Task: estimate the r2SCAN on HSE06 geometries result for an Au_Zn center in wurtzite zinc monoxide (charge +2, spin 1/2, about Cs symmetry, nucleus: Zn with 4 O at 1.94 to 2.01 Å, 2.01 Å from the atom with the most spin, mean of 2 alike).
Answer: zinc-67 nuclear quadrupole coupling constant (NQCC) 13.1 MHz and spin-up minus spin-down electron count in the atom's Voronoi cell 0.014 electrons